DFT results

tetragonal Ni2 Sc1 Si2 in I4/mmm, tetragonal by PBEsol => intrinsic resistivity at 300 K 15.4 uOhm cm
monoclinic K1 Li2 Rb1 Te4 Zr1 in P2, monoclinic by HSE06 => calculated minimum direct energy gap 2.319 eV